Calculated properties

At the r²SCAN level, an O vacancy with added 2 H near the interface of SiO2 on Si(001) (model 2) (depth in a-SiO2 = 0.2 Å, relative to interface 1) (remark: one site in one model; shallow levels aren't counted) shows a stable defect charge state q from VBM to CBM of Si of 0.00 e.

At the HISS level, an O vacancy with added 2 F near the interface of La-doped HfO2/SiO2 on Si(001) (0.2 Angstrom into the amorphous HfO2 layer from interface 2, the first SiO2–HfO2 interface) (remark: one site in one model; shallow levels aren't counted) shows a stable defect charge state q from VBM to CBM of Si of 0.00 e.